DFT results

Ni16GeP5 [P-1], (10-1) surface, no spin by DFT (r2SCAN) → work function 4.7 eV
TlAg3Ga20S32 [I-42m, no. 121] by hybrid DFT (HSE06) → calculated band gap 1.9 eV
Cu2CdSiTeS3 [Cm], (001) surface by DFT (r2SCAN) → surface energy 0.3 J/m²
Sr2Au3Zn5 [Ibam, no. 72], (101) facet by DFT (r2SCAN) → work function 3.5 eV
CaMnFeGe2 [I-4m2, no. 119] by DFT (r2SCAN) → volume 18 Å³ per atom
K2B2Se7 [C2/c], (11-1) surface by DFT (r2SCAN) → surface energy 0.1 J/m²
MnVO4 [Imma, no. 74] by DFT (r2SCAN) → shear modulus 76 GPa, Young's modulus 189 GPa
CdZn2O3 [Cc, no. 9] by r2SCAN+rVV10 → bulk modulus 137 GPa
Mn3Si2Se6 [P-31c, no. 163] by hybrid DFT (HSE06) → calculated least direct gap 2.32 eV, calculated band gap with spin-orbit coupling 2.03 eV
pyrochlore Nd2Zr2O7 by DFT (r2SCAN) → energy of a vacancy of O in a face 3.77 eV
CaSn3S4 [Pm, no. 6] by DD-RSH-CAM with spin-orbit coupling → calculated excess of the least direct gap over the band gap by DD-RSH-CAM 0.19 eV
Y2ScN3 [P-3m1, no. 164], (10-12) facet by HSE06, as a correction to r2SCAN → electron affinity by HSE06 2.79 eV, ionisation energy by HSE06 at the most stable face 3.76 eV
scheelite-type KTcO4 by hybrid DFT (HSE06) → calculated least direct gap 4.76 eV
zircon-type LuCrO4 by r2SCAN+U → net magnetic moment 0.2 μB per atom
CuBC4N4 [P-43m, no. 215] by an optimally tuned hybrid (PBE-based, with a spin-orbit correction) → calculated excess of the least direct gap over the band gap, by the optimally tuned hybrid 0.13 eV
Ge7IrTe16 [I-4] by r2SCAN+rVV10 → volume 32 Å³ per atom